DFT results

tetragonal Br2Cl4SeTl2 in I4/mmm ((001) plane strained biaxially by +1.5%) was studied in DFT-PBEsol, where its cell volume per atom equals 27.5 A^3/atom.
Within DFT-PBEsol, rhombohedral As2In5NSb2 in R3m is found to have a cell volume per atom of 27.9 A^3/atom.
Within DFT-r2SCAN, rhombohedral Ta3Nb4Ir6 intermetallic in R-3m is found to have a cell volume per atom of 16.5 A^3/atom.
cubic GeO4Sc2 in Fd-3m (at 8 GPa) was studied in DFT-r2SCAN, where its cell volume per atom equals 12.5 A^3/atom.
hexagonal lithium silver silicide LiAgSi2 in P-6m2 was studied in optPBE-vdW, where its cell volume per atom equals 31.5 A^3/atom.
PtCo2Pd in P3m1 was studied in DFT-PBEsol, where its cell volume per atom equals 12.9 A^3/atom.
Pb6CdS7 in I4/mmm was studied in PET-OMAD-S (machine-learned potential), where its cell volume per atom equals 25.0 A^3/atom.
Within DFT-r2SCAN, hexagonal V3In intermetallic in P6_3/mmc is found to have a cell volume per atom of 15.5 A^3/atom.